compound; symmetry; method; remark; highest phonon wavenumber at q = 0 (without LO–TO splitting) [1/cm]
YTi2Ga2; I4/mmm; PET-OMat-S (machine-learned potential); without LO-TO splitting; 228
trigonal Ga2Mg2S2Se3; P-3m1; rVV10; without LO-TO splitting; 415
orthorhombic GaHf3N; Cmcm; PET-OMAD-S (machine-learned potential); without LO-TO splitting; 520
orthorhombic Ca2GeS4; Fddd; MACE-MPA-0 (machine-learned potential); without LO-TO splitting; 375
monoclinic BiLa3NP; P2_1/m; GGA-PBEsol; without LO-TO splitting; 512
tetragonal Al5CuIr4; P4/mmm; PET-MAD-S 1.6 (machine-learned potential); without LO-TO splitting; 423
AgSnSb; F-43m; GGA-PBEsol; without LO-TO splitting; 112
AgHg2AlS4; I-42m; PET-OMat-S (machine-learned potential); without LO-TO splitting; 401
MgRuGa; Amm2; PET-MAD-S 1.6 (machine-learned potential); without LO-TO splitting; 358
trigonal Hf2N3Y; P-3m1; GGA-PBEsol; without LO-TO splitting; 534
trigonal Ag3Co2Cu; P3m1; EAM (force field); without LO-TO splitting; 252
CoPt5; P4/mmm; SevenNet-0 (machine-learned potential); without LO-TO splitting; 203
tetragonal BaGe2Sn2; I4/mmm; PET-OMat-S (machine-learned potential); without LO-TO splitting; 129
orthorhombic GeTi3; Cmcm; GGA-PBEsol; without LO-TO splitting; 290
trigonal GaGeSbSe; P3m1; LDA; "doubtful: it relaxed to a cell whose proportions differ from the given one's by over 8%; without LO-TO splitting"; 291
tetragonal Ni2Si2Zr; P4/nmm; PET-OMat-S (machine-learned potential); without LO-TO splitting; 435